First-principles data

With DFT-HSE06, we obtain for Pb2Ca2Sb2Se [#139] a me* of 0.36 m_e. With DFT-HSE06, we obtain for HfTiO4 [#59] a computed minimum direct energy gap of 3.722 eV. With DFT-r2SCAN, we obtain for ZrNiGe [#62] (uniaxial strain ∥ [100]: +3%, transverse dimensions constant) an average nearest-neighbor distance ⟨dNN⟩ of 2.538 angstrom, a minimum distance from Ni to its nearest neighbors of 2.416 angstrom and a maximum distance from Ni to its first-shell neighbors of 3.195 angstrom. Calculations on AuSnSb [#198] ((001)-plane biaxial strain: +3%) with DFT-PBEsol yield an atomic volume of 25 A^3/atom.